DFT results

| Compound | Method | Remark | log10 of the forward rate constant in s⁻¹ at 200 °C | log10 of the forward rate constant in s⁻¹ at 300 °C | log10 of the forward rate constant in s⁻¹ at 400 °C | log10 k_b (s⁻¹ per site, unit coverages) at 300 °C |
|---|---|---|---|---|---|---|
| reaction Ni(Cp)* → Ni(cyclo[CCHCHCHCH])* + H* on Ni(111) | harmonic transition-state theory on RPBE//rev-vdW-DF2 | the barrier may be too low, as DFT didn't follow the whole path | -0.7 | 1.6 | 3.2 | 8.4 |